Formula & Space group & Method & Result \\
\hline
orthorhombic C$_{12}$H$_8$Br$_2$N$_4$Ni & #58 & r2SCAN+rVV10 & volume magnetization μ$_{0M}$ 0.067 T \\
triclinic VMn$_2$O$_4$ & #1 & r2SCAN+U & volume magnetization μ$_{0M}$ 0.51 T \\
triclinic C$_{10}$H$_8$CuN$_2$O$_6$V$_2$ & #2 & r2SCAN+rVV10 & volume magnetization μ$_{0M}$ 0.039 T \\
tetragonal Al$_4$ScY$_5$ & #123 & DFT (r2SCAN) & volume magnetization μ$_{0M}$ 0.10 T; DOS spin polarization at E$_F$ 32 % \\
orthorhombic CuPd$_6$Fe$_5$ & #71 & DFT (r2SCAN) & volume magnetization μ$_{0M}$ 1.28 T; DOS spin polarization at E$_F$ -53 % \\
Ba2LuCrO6 & Fm-3m & r2SCAN+U & volume magnetization μ$_{0M}$ 0.086 T \\
Ba3CeMnS6 & R-3c & r2SCAN+rVV10 & volume magnetization μ$_{0M}$ 0.20 T \\
triclinic C$_{18}$H$_{20}$CuN$_4$O$_6$ & #2 & r2SCAN+rVV10 & volume magnetization μ$_{0M}$ 0.026 T \\
tetragonal YLaSi & #129 & DFT (r2SCAN) & volume magnetization μ$_{0M}$ 0.23 T; DOS spin polarization at E$_F$ 9 % \\
orthorhombic NpIn$_2$SrF$_8$ & #47 & DFT (r2SCAN) & volume magnetization μ$_{0M}$ 0.16 T \\
Ba2ScO4 & I4/mmm & DFT (r2SCAN) & volume magnetization μ$_{0M}$ 0.10 T; DOS spin polarization at E$_F$ -100 % \\
hexagonal HgPdGd & #189 & DFT (r2SCAN) & volume magnetization μ$_{0M}$ 1.33 T; DOS spin polarization at E$_F$ 13 % \\